At the r2SCAN+rVV10 level, Mg7Au2In [I4/mmm] shows a bulk modulus B of 56 GPa.
At the r2SCAN level, Nb2VB6 [P6/mmm] shows a bulk modulus B of 295 GPa.
According to r2SCAN, AgRhTe4 [P2/m] has a bulk modulus B of 36 GPa.
According to r2SCAN, Bi4Ir6O19 [I23] has a bulk modulus B of 116 GPa.
According to r2SCAN, L10-ordered MnGa has a bulk modulus B of 100 GPa.
According to r2SCAN, DyMg5Bi4 [P-3m1] has a bulk modulus B of 43 GPa.
According to r2SCAN, YTiB4 [Cmmm] has a bulk modulus B of 195 GPa.
According to r2SCAN+rVV10, tetragonal Cu2CdGeSe4 has a bulk modulus B of 67 GPa.
According to r2SCAN, Y3Pt4Ge6 [P2_1/m] has a bulk modulus B of 130 GPa.
According to r2SCAN, TaZnAl [Cmcm] has a bulk modulus B of 169 GPa.
At the r2SCAN level, AgInGeSe4 [I-4] shows a bulk modulus B of 33 GPa.
According to r2SCAN, Y5BS4 [I4/m] has a bulk modulus B of 92 GPa.
At the r2SCAN level, Mn8Ge [Fmmm] shows a bulk modulus B of 81 GPa.
At the r2SCAN level, Mg2Ru3O8 [C2/m] shows a bulk modulus B of 151 GPa.
At the r2SCAN+rVV10 level, HgBeS2 [Pna2_1] shows a bulk modulus B of 79 GPa.
At the r2SCAN+rVV10 level, Ag2WSe4 [I-42m] shows a bulk modulus B of 24 GPa.
At the r2SCAN+rVV10 level, M'-type YTaO4 shows a bulk modulus B of 164 GPa.
According to r2SCAN+rVV10, Na2GeS3 [P-1] has a bulk modulus B of 25 GPa.
According to r2SCAN+rVV10, ZrNbO4 [C2/m] has a bulk modulus B of 183 GPa.
At the r2SCAN level, MnCo2Ga4 [P4/mmm] shows a bulk modulus B of 110 GPa.
At the r2SCAN level, Ba2Ir3O8 [R-3m] shows a bulk modulus B of 123 GPa.
At the r2SCAN+rVV10 level, InSnSe [R-3m] shows a bulk modulus B of 33 GPa.
According to r2SCAN, Y2Hf2N3 [R-3m] has a bulk modulus B of 180 GPa.
According to r2SCAN, Sc2BiSe [P-6m2] has a bulk modulus B of 71 GPa.